Pb2HgSr4 (space group R-3m, #166), In_{Pb} center, site fraction 1/8
functional: r2SCAN meta-GGA
substitution energy E_sub: 1.1 eV

V6Cr5Al (space group C2/m), Ti substituting for V (next to 1 Al, 7 Cr and 6 V), 1 in 12
functional: HSE06 hybrid DFT
remark: doubtful: the cells may differ in a second way, such as a distortion that only some of them made, so their differences needn't come from the stated change
substitution energy E_sub: 0.3 eV

beryllium selenide (space group P-3m1, #164), S_{Se} center, site fraction 1/18
functional: rVV10
substitution energy E_sub: -0.8 eV

In3Np (space group Pm-3m, #221), Y_{Np} center, site fraction 1/8
functional: r2SCAN meta-GGA
remark: doubtful
substitution energy E_sub: -2.4 eV